crystal; symmetry; theory; result
rhombohedral sodium manganese hydride NaMnH₃; R3̄m, no. 166; r²SCAN; calculated band gap 0.00 eV
orthorhombic LiAlF₄ (lithium tetrafluoroaluminate); Cmcm, no. 63; DD-r²SCANH; lowest direct band-to-band transition energy minus band gap in DD-r2SCANH 0.07 eV
YRh2Ge2; I4/mmm; r²SCAN; "shear modulus of elasticity 72 GPa; Young's modulus 184 GPa"
monoclinic lithium hafnium vanadium oxide Li₂HfV₂O₅; C2/c, no. 15; r²SCAN; magnetization M 0.00 μB per atom